DFT results

When barium pyrovanadate [P-1, #2] is calculated with r2SCAN, the calculated VBM–CBM gap is 3.18 eV.
When Tb$_{3}$ONSe$_{2}$ [C2/m, #12] is calculated with r2SCAN (remark: 4f levels left out), the calculated VBM–CBM gap is 2.44 eV.
When AgScS$_{2}$O$_{8}$ [C2/m, #12] is calculated with r2SCAN, the calculated VBM–CBM gap is 3.62 eV.
We ran r2SCAN on Zr$_{3}$O$_{3}$N$_{2}$ [Cm, #8] and found that its calculated VBM–CBM gap is 3.20 eV.